DFT results

rev-vdW-DF2 run on O6Sn2TiZr (space group Pmm2), uniaxial ε_[010] = +3%, ε_⊥ = 0 (remark: doubtful) finished: mean electron effective mass = 0.55 m_e
PBE run on Ge2N4Si (space group R3m), +1.5% (0001) biaxial strain finished: mean electron effective mass = 0.40 m_e
PBE run on ferroelectric LiTaO3 (space group R3c), -0.75% uniaxial strain along [11-20] finished: mean electron effective mass = 0.99 m_e
r2SCAN+D3(BJ) run on BrF3 (space group Cmc2_1) finished: mean electron effective mass = 1.46 m_e
PBEsol run on cubic perovskite CsF3Pb, -0.75% [001] uniaxial strain finished: mean electron effective mass = 0.40 m_e
PBE run on alpha-O3W (space group P4/nmm), shear strain of +1.5% between the [001] and [110] directions (remark: doubtful) finished: mean electron effective mass = 0.25 m_e; vs experiment: unstrained O3W (P21/c): electron mass = 0.9 m_e (298 K, approximate value)
PBEsol run on Al2LuO6Y (space group P-3m1), +2.4% [0001] uniaxial strain finished: mean electron effective mass = 0.38 m_e
PBE run on AsK4PZn (space group R3m) finished: mean electron effective mass = 0.25 m_e
PBE run on Al3As3GaSb (space group Ima2) (remark: doubtful: the result may have an error that comes from the set-up or the analysis) finished: mean electron effective mass = 0.11 m_e
PBE run on B2NP (space group Cm), -1.5% (001) biaxial strain finished: mean electron effective mass = 0.48 m_e
PBEsol run on Cr2MnO6Ti (space group R3) finished: mean electron effective mass = 1.70 m_e
rSCAN run on GeMg2O6Sn (space group R3), +1% (0001) biaxial strain finished: mean electron effective mass = 0.31 m_e
PBE run on CCaFKO3 (space group P-6m2) finished: mean electron effective mass = 0.62 m_e
PBE run on Hf3ZrO8 (space group Amm2) finished: mean electron effective mass = 0.92 m_e
PBEsol run on 24R-CSi, -0.5% (0001) biaxial strain finished: mean electron effective mass = 0.45 m_e; vs experiment: unstrained CSi (α, P63mc): electron mass = 0.6 m_e (averaged effective mass)
PBE run on ScInAl2O6 (space group R3), -3% uniaxial strain along [0001] finished: mean electron effective mass = 0.40 m_e